Crystal  Space group  System  Theory  Remark  Result
triclinic Pt$_5$Pd$_3$Se$_8$  P1, #1  -  PET-OMat-S (machine-learned potential)  -  K$_0$ 106 GPa
Cd3HgZnTe5  R3m  -  PET-OMAD-S (machine-learned potential)  -  shear modulus (VRH average) 14.55 GPa; isotropic Young's modulus in the Voigt–Reuss–Hill (VRH) scheme 39.09 GPa; elastic constant C$_{11}$ 63.68 GPa; elastic constant C$_{12}$ 30.85 GPa; elastic constant C$_{13}$ 28.07 GPa; elastic constant C$_{33}$ 72.79 GPa
monoclinic Sn$_4$SSe$_2$Te  Pm, #6  2D slab, 1 monolayer  HSE06@PBE  -  ionization potential 4.27 eV
orthorhombic Al$_2$Y$_2$GeSi  Amm2, #38  -  SevenNet-0 (machine-learned potential)  without LO-TO splitting  highest Γ-point phonon frequency 277 cm^-1